DFT results

Calculations on Ru(acac)3 on Ru(0001) with 13.2 preadsorbed Al atoms per nm² (1.59 nm² cell, acac: acetylacetonate) with r2SCAN+rVV10//rev-vdW-DF2 (remark: the same calculation in rev-vdW-DF2 missed its lab check on clean surfaces; the surface itself rearranges; the search may have missed a lower arrangement of the layer) yield an adsorption energy ΔE_ads (exothermic negative) of -2.92 eV and an adsorption energy penalty vs. the clean surface (positive = weaker binding) of 0.88 eV.

With PBEsol, we obtain for the band of the C-C stretch of CH3 bonded to C (mixed with the rock of CH3 bonded to C; the 2nd highest in wavenumber of 3 such; 2 modes per cell) at the reacting site after the step N-H* + Mo(NtBu)2(NMe2)2 → N-Mo(NtBu)2(NMe2)* + HNMe2 on β-Si3N4(0001) with 6.0 NH2 and 6.0 NH per nm² (1.5 nm² cell) (remark: the product may have lower forms) an average bond length for the stretching mode of 1.533 Å.

Calculations on AlNi in No. 221 (pure shear stress on the (110) plane in the [1-10] direction) with r2SCAN (remark: past the first instability in r2SCAN) yield a ΔV/V0 at shear strain γ = 49% of 4.0 %, a ΔV/V0 at shear strain γ = 52.5% of 5.0 %, a ΔV/V0 at shear strain γ = 56% of 6.2 %, a ΔV/V0 at shear strain γ = 57.8% of 6.9 % and a ΔV/V0 at shear strain γ = 59.5% of 7.7 %.

With r2SCAN, we obtain for an O atom (bonded to 1 Ga and 2 Zn; to 1 Ga and 3 Zn without the defect; 3.34 Å from the defect) at an O vacancy (charge +2; the missing O was bonded to 1 In and 2 Ga; nearest metals Ga at 2.4 Å, In at 2.5 Å, Ga at 3.4 Å, In at 3.4 Å and Ga at 3.4 Å) in amorphous In-Ga-Zn-O (In:Ga:Zn = 2:3:1) (remark: such values missed their lab check; a learned potential made the glass; includes a lasting rearrangement of the glass) a nuclear quadrupole coupling constant C_Q of ¹⁷O of 5.14 MHz and a ηQ of 0.34.

Calculations on the Hf-N pair (Hf_Al–N_O) in alpha-Al2O3 (charge state -1, total spin 1/2, approximate point group C1) with r2SCAN on HSE06 geometries yield a N↑ − N↓ summed over all Al atoms of 0.05 electrons, a N↑ − N↓ summed over all Hf atoms of 0.63 electrons, a N↑ − N↓ summed over all N atoms of 0.00 electrons and a N↑ − N↓ summed over all O atoms of 0.32 electrons.

With LAK on r2SCAN geometries, we obtain for an O atom (bonded to 1 Ga and 3 Zn; 3.67 Å from the defect) at interstitial H (charge +1; as a hydroxyl; nearest metals Ga at 2.3 Å, Ga at 2.4 Å, Ga at 2.7 Å, Ga at 3.0 Å and Ga at 3.0 Å) in amorphous In-Ga-Zn-O (In:Ga:Zn = 1:4:1) (remark: such values missed their lab check; a learned potential made the glass; the sign means little, as η is near 1) a nuclear quadrupole coupling constant C_Q of ¹⁷O of 3.28 MHz.

With HSE06, we obtain for interstitial O in amorphous InGaZnO4 (cooling rate of 270 × 10¹² K/s) (at a site where it rests at charge 0 as a peroxide ion, with O bonded to Zn at 2.00 Å, In at 2.09 Å, and O bonded to In at 2.12 Å, Zn at 2.27 Å, Zn at 2.32 Å) (remark: a learned potential made the glass; not checked against measurements, and a related check on crystals missed; a single hole may be bound too weakly; one site in one model; includes a lasting rearrangement of the glass) a (-/2-) defect level below the bottom of the conduction band of 1.22 eV and a (-/2-) defect level above the top of the valence band of 1.04 eV.

With rev-vdW-DF2, we obtain for CH3CH2I(a) → CH3CHI(a) + H(a) on the Mo(110) surface with a preadsorbed chlorine density of 8.9 atoms/nm² (slab area 1.12 × 10⁻¹⁴ cm² per cell) (remark: the layer rearranges into a higher form than its reference, and a lower one may exist) a r(C···H) of the scissile bond in the transition structure of 1.44 Å, a ν_imag of the transition state (magnitude, slab frozen) of 780 cm^-1, a net atomic Bader charges summed over the adsorbate in the transition state of -0.34 e and a ΔZPE‡ (forward) of -0.15 eV.